Calculated properties

1. BaZnSi (P63/mmc): r²SCAN+SOC D(E) averaged from about 0.4 eV below to about 0.4 eV above E_F 0.310 states/eV per atom